DFT results

## La₆MgGe₂S₁₄ [P3, No. 143], temperature: 600 K
DFT (r2SCAN) results
cubic forces at classical thermal displacements percent of harmonic: 24
four phonon percent of heat carrying phonons scattering: 6
tunnelling percent of conductivity: 23

## Y₂VO₄(PO₄) [I4̄m2, No. 119]
DFT (r2SCAN) results
remark: signs depend on the cell's orientation
second-harmonic coefficient (d31): 1.14 pm/V